Calculated properties

Calculations on the gas-phase dissociative ionization e⁻ + Nb(NtBu)H → Nb(NtBu) + H⁺ + 2 e⁻ with CCSD(T)//ωB97X-D3(BJ) (remark: not checked against measurements; some of this molecule's thresholds have a large triples correction) yield a minimum energy thermochemically required for the reaction at 0 K of 16.45 eV.

Calculations on the gas-phase ion-pair dissociation e⁻ + HfHF3 → HfHF2⁺ + F⁻ + e⁻ with r2SCAN-D4//ωB97X-D3(BJ) (remark: not checked against measurements) yield a minimum energy thermochemically required for the reaction at 0 K of 11.54 eV.

Calculations on the gas-phase ion-pair formation e⁻ + Pd(PMe3) → Pd⁻ + PMe3⁺ + e⁻ with CCSD(T)//ωB97X-D3(BJ) (remark: not checked against measurements) yield a minimum energy thermochemically required for the reaction at 0 K of 9.47 eV.

Calculations on the gas-phase dissociative ionization e⁻ + TaMeCl4 → TaMeCl3 + Cl⁺ + 2 e⁻ with ωB97M-V//ωB97X-D3(BJ) (remark: not checked against measurements) yield a minimum energy thermochemically required for the reaction at 0 K of 16.75 eV.

Calculations on the dissociative (e,2e) reaction of gas-phase BeS leading to S⁺ and atomic Be with B2GP-PLYP-D3(BJ)//ωB97X-D3(BJ) (remark: not checked against measurements) yield a minimum energy thermochemically required for the reaction at 0 K of 13.53 eV.

Calculations on the gas-phase electron–SiF2ClBr collision process yielding the SiF2Cl⁺ fragment ion, a neutral Br atom and 2 free electrons with CCSD(T)//ωB97X-D3(BJ) (remark: not checked against measurements) yield a minimum energy thermochemically required for the reaction at 0 K of 12.67 eV.

Calculations on the gas-phase dissociative ionization e⁻ + TiCl2(NH2)2 → TiCl(NH2)2⁺ + Cl + 2 e⁻ with PBE0-D3(BJ)//ωB97X-D3(BJ) (remark: not checked against measurements) yield a minimum energy thermochemically required for the reaction at 0 K of 11.42 eV.

Calculations on the gas-phase ion-pair formation e⁻ + Si2 → Si⁺ + Si⁻ + e⁻ (parent molecule: disilicon) with CCSD(T)//ωB97X-D3(BJ) (remark: not checked against measurements) yield a minimum energy thermochemically required for the reaction at 0 K of 9.92 eV.

With CCSD(T)//ωB97X-D3(BJ), we obtain for the gas-phase electron–PF4 collision process yielding the PF3⁺ fragment ion, a neutral F atom and 2 free electrons (remark: not checked against measurements) a minimum energy thermochemically required for the reaction at 0 K of 13.66 eV.

Calculations on the gas-phase dissociative ionization e⁻ + In(C5Me5)Me2 → InMe2 + C5Me5⁺ + 2 e⁻ with r2SCAN-D4//ωB97X-D3(BJ) (remark: not checked against measurements) yield a minimum energy thermochemically required for the reaction at 0 K of 8.68 eV.

Calculations on the gas-phase ion-pair dissociation e⁻ + SiHFBr2 → SiHFBr⁺ + Br⁻ + e⁻ with r2SCAN-D4//ωB97X-D3(BJ) (remark: not checked against measurements) yield a minimum energy thermochemically required for the reaction at 0 K of 8.71 eV.

Calculations on the gas-phase dissociative electron attachment e⁻ + PtMe3(OH) → PtMe3⁻ + OH with B2GP-PLYP-D3(BJ)//ωB97X-D3(BJ) (remark: not checked against measurements) yield a minimum energy thermochemically required for the reaction at 0 K of 1.20 eV.